Calculated properties

- thermal ALD of Ru on Ru(10-11) from Ru(C2H5)Cp(CO)2, then HCOOH, doses: 10 Pa for 2 s then 100 Pa for 10 s, with 5 s purges: a mean-field microkinetic model on rev-vdW-DF2 (worse than guessing on published processes) (remark: this model missed its lab check; the model has no sink for the precursor's carbon, so any that stays limits growth; self-limited growth) net Ru growth per cycle (400 °C) 3.3 atoms/nm²